Calculated properties

We ran r2SCAN+rVV10 on a free-standing (111) film of 5 cation layers cut from cubic (Fm-3m) ZrO2 (at +1.5% biaxial strain, bare, held to its symmetry) (remark: not checked against measurements) and found that its tension-positive in-plane stress of the strain-matched bulk in the direction of the 7.29 Å cell edge is 4.50 GPa, its normal stress in the film plane at 90° to the 7.29 Å cell edge for bulk material under identical strain (compression negative) is 4.50 GPa and its absolute in-plane shear stress of the equally strained bulk along the 7.29 Å lattice vector is 0.00 GPa.
When a free-standing (111) film of 5 cation layers cut from non-polar orthorhombic (Pbcn) Hf0.5Zr0.5O2 (indexed on a 4.9 × 5.7 × 5.2 Å cell, Hf and Zr in alternate planes, at +1.5% biaxial strain, bare) is calculated with r2SCAN+rVV10 (remark: not checked against measurements), the tension-positive in-plane stress of the strain-matched bulk in the direction of the 7.29 Å cell edge is 5.10 GPa, the normal stress in the film plane at 90° to the 7.29 Å cell edge for bulk material under identical strain (compression negative) is 3.96 GPa, the absolute in-plane shear stress of the equally strained bulk along the 7.29 Å lattice vector is 0.68 GPa, the surface stress σ<sub>s</sub> parallel to the 7.29 Å side of the cell (+ tensile, − compressive) is 1.15 N/m, the in-plane surface stress normal to the 7.29 Å lattice vector (positive = tensile) is 1.11 N/m and the absolute value of the shear surface stress τ<sub>xy</sub> with x parallel to the 7.29 Å lattice vector is 0.54 N/m.